DFT results

We ran HSE06 on r2SCAN+rVV10 geometries on a vacuum-separated HfO2 (001) slab containing 6 cation layers and constructed from the monoclinic structure (space group P21/c) (after adsorption of 2 H2O per 26 Å² on each of the two surfaces) (remark: the same calculation in r2SCAN+rVV10 missed its lab check) and found that its specific surface energy (mean of both faces, relative to the crystal and free H2O at 0 K) is 0.03 J m⁻² and its E_ads per H2O on the clean slab (negative if exothermic) is -1.300 eV.
We ran LDA on rescaled PBEsol geometries on the (3 -1 1) face of nickel monoaluminide (space group No. 221) (unreconstructed, vicinal to Al-ended (100), second lowest-energy edge termination in PBEsol at midway chemical potentials, whose least coordinated atom is Al with 6 neighbours, stoichiometric) (remark: not checked against measurements) and found that its specific surface energy (chemical potentials midway between the pure elements' limits) is 2.29 J m⁻².